{"compound": "CoPd", "space_group": "No. 156", "method": "RPBE", "theoretical bandgap [eV]": 0.00, "experiment": "Pd0.5Co0.5 (alloy): band gap = 0 eV (metallic, no gap)"}
{"compound": "Na2SeO", "space_group": "P31m", "system": "on the lattice of Na2SO", "method": "HSE06@PBE", "theoretical bandgap [eV]": 1.67}
{"compound": "MnFe3N", "space_group": "No. 123", "system": "shear strain of +6.75% between the [001] and [110] directions", "method": "PW91", "theoretical bandgap [eV]": 0.00}
{"compound": "CoNiIn", "space_group": "No. 156", "system": "+2% equibiaxial strain in (0001)", "method": "PBEsol", "theoretical bandgap [eV]": 0.00}